{"formula": "rhombohedral ordered Si₀.₅Ge₀.₂₅Sn₀.₂₅", "sg": "No. 160", "case": "+1% axial strain in the [0001] direction", "xc": "PET-MAD-S 1.6 (machine-learned potential)", "volume per atom [Å³/atom]": 24}
{"formula": "rhombohedral lanthanum bismuth gallium oxide (LaBiGa₂O₆)", "sg": "No. 146", "xc": "GGA-PBE", "remark": "without LO-TO splitting", "highest phonon wavenumber at q = 0 (without LO–TO splitting) [cm⁻¹]": 646}
{"formula": "cubic silicon(IV) oxide", "sg": "No. 227", "xc": "GGA-PBEsol", "electron effective mass [mₑ]": 0.59, "experimental value": "SiO2 (amorphous): electron mass 0.5 m_e (film, tunnelling effective mass, thermally grown thin oxide, Fowler-Nordheim tunnelling)"}
{"formula": "cubic Hf-Co compound HfCo₂", "sg": "No. 227", "case": "under 6 GPa pressure", "xc": "r²SCAN", "density of states N(E) averaged over approximately EF ± 0.2 eV [states/eV per atom]": 1.264}
{"formula": "PtCoNiSi6", "sg": "I4mm", "xc": "SCAN", "density of states N(E) averaged over approximately EF ± 0.2 eV [states/eV per atom]": 0.131}
{"formula": "monoclinic lutetium scandium nickel oxide (LuScNi₄O₈)", "sg": "No. 12", "xc": "PET-OMat-S (machine-learned potential)", "Hill-averaged shear modulus GH [GPa]": 25.12, "isotropic Young's modulus in the Voigt–Reuss–Hill (VRH) scheme [GPa]": 71.32}
{"formula": "monoclinic ordered Sc₀.₂₅Al₀.₇₅N", "sg": "No. 9", "xc": "GGA-PBE", "formation energy [eV/atom]": -1.4}
{"formula": "W2GeSi3", "sg": "Amm2", "case": "-1% uniaxial strain along [100]", "xc": "GGA-PBEsol", "remark": "doubtful: the k-mesh, or the interpolation on it, may be too coarse", "density of states N(E) averaged over approximately EF ± 0.2 eV [states/eV per atom]": 0.129}